First-principles data

Compound	Space group	System	Method	Remark	Result
CeTiGe (cerium titanium germanide)	I4/mmm, No. 139	(100)-oriented surface, 4.0 Å slab	DFT (r2SCAN)	-	density of states within about 0.2 eV of the Fermi energy 0.869 states/eV per atom; spin polarization near E_F 58.84 %; largest single-site spin moment (m_max) 1.168 Bohr magnetons
V	Im-3m, No. 229	(10-11)-oriented surface, 10.2 Å slab	DFT (LDA)	-	density of states within about 0.2 eV of the Fermi energy 1.665 states/eV per atom
intermetallic HfFePtAl	F-43m, No. 216	(110)-oriented surface, 4.4 Å slab	mBEEF	-	density of states within about 0.2 eV of the Fermi energy 0.724 states/eV per atom; largest single-site spin moment (m_max) 2.522 Bohr magnetons
intermetallic BaAuZnIn	R3m, No. 160	-	DFT (PBEsol)	-	density of states within about 0.2 eV of the Fermi energy 0.738 states/eV per atom; average Fermi velocity 3.860 10⁵ m/s; isotropic shear modulus μ (Hill approximation) 18.75 GPa; Young's modulus (Voigt–Reuss–Hill average) 49.80 GPa; second-order elastic constant C11 92.12 GPa; second-order elastic constant C12 44.41 GPa
Zr2Sn3S5Se5	Cm	sheet, 2 layers	rVV10	-	density of states within about 0.2 eV of the Fermi energy 0.170 states/eV per atom
CoPtGe4 (cobalt platinum germanide)	R-3m, No. 166	-	BEEF-vdW	-	density of states within about 0.2 eV of the Fermi energy 0.285 states/eV per atom
Ga2S4Sb	I4/m, No. 87	(100)-oriented surface, 7.2 Å slab	AM05	-	density of states within about 0.2 eV of the Fermi energy 0.678 states/eV per atom
BaIrRhP2 (barium iridium rhodium phosphide)	I-4m2, No. 119	(100)-oriented surface, 7.8 Å slab	hybrid DFT (HSE06)	-	density of states within about 0.2 eV of the Fermi energy 0.244 states/eV per atom
intermetallic AuCu2Zn	-	thin film exposing the (100) face, around 8 angstroms thick, outermost gold swapped out for silver	vdW-DF-cx	doubtful	density of states within about 0.2 eV of the Fermi energy 0.293 states/eV per atom
intermetallic CaLa2Pt2	P4/mbm, No. 127	(100)-oriented surface, 7.9 Å slab	MS-B86bl	-	density of states within about 0.2 eV of the Fermi energy 0.939 states/eV per atom
intermetallic Ag7In3	C2/m, No. 12	(100)-oriented surface, 21.9 Å slab	WC	-	density of states within about 0.2 eV of the Fermi energy 0.308 states/eV per atom
Ba4MgIn	P4/mmm	(110) surface, 12.0 Å film	r²SCAN+SOC	doubtful	density of states within about 0.2 eV of the Fermi energy 1.090 states/eV per atom
CaScHf2N4 (calcium scandium hafnium nitride)	Imma, No. 74	(110)-oriented surface, 9.1 Å slab	DFT (r2SCAN)	-	density of states within about 0.2 eV of the Fermi energy 0.143 states/eV per atom
ordered Hf0.2Zr0.4Ti0.4N	I4mm, No. 107	(110)-oriented surface, 4.4 Å slab	DFT (r2SCAN)	-	density of states within about 0.2 eV of the Fermi energy 0.511 states/eV per atom
AlB2-type B2Ti	-	(10-11)-oriented surface, 6.1 Å slab	DFT (LDA)	-	density of states within about 0.2 eV of the Fermi energy 0.360 states/eV per atom
Hf2ZrVN4 (hafnium zirconium vanadium nitride)	R3m, No. 160	(11-20)-oriented surface, 4.7 Å slab	DFT (PBEsol)	-	density of states within about 0.2 eV of the Fermi energy 0.613 states/eV per atom